According to LAK on r2SCAN geometries, an O atom (bonded to 1 In and 2 Ga; 2.46 Å from the defect) at an O vacancy holding one H (charge -1; as H on metal; the missing O was bonded to 1 In and 2 Ga; nearest metals Ga at 1.4 Å, Ga at 1.6 Å, In at 2.4 Å, Ga at 2.8 Å and Ga at 3.4 Å) in amorphous indium gallium oxide with an atomic In:Ga ratio of 1:5 (remark: such values missed their lab check; a learned potential made the glass; metals trap two of the electrons, and in HSE06 such forms are almost never as stable as charge +1) has a nuclear quadrupole coupling constant C_Q of ¹⁷O of 5.00 MHz.